DFT results

crystal, system, method, remark, result
Cu(111) with no preadsorbed species, "band of the antisymmetric Mo-C stretch of C bonded to Mo and O (3 modes per cell) at the reacting site after the step Mo(CO)6 → Mo(CO)5* + CO*, 0.9 nm² surface cell", GGA-PBEsol, the product may have lower forms, mean length of the stretching bonds 2.049 Å
clean β-Ga2O3 (010) surface, "ordered monolayer of the phosphonic acid C4H11O3P (R-PO(OH)2 → RPO3H* + H*, R = butyl, H* on a surface anion), coverage 2.91 molecules nm⁻², 2 per surface cell", rev-vdW-DF2, "this kind of calculation missed its lab check; such tilts were far too large; protons moved, so the layer isn't quite the equation's product; includes a rearrangement of the surface", mean tilt of the tails from the surface normal 59 degrees